Simulation summary

+1%-strained NaF(001) with adsorbed N₂ by PBE-D3 => distance from the site 2.69 Å, shift of the vacuum level -0.034 eV